vdW-DF3-opt1 gives the strontium nickel arsenide SrNi2As2 in I4/mmm a density of states N(E) averaged over approximately E_F ± 0.2 eV of 0.555 states/eV per atom. BEEF-vdW predicts that the In-Sn compound InSn in P21/m has a density of states N(E) averaged over approximately E_F ± 0.2 eV of 0.510 states/eV per atom and a mean Fermi speed of 10.21 10⁵ m/s.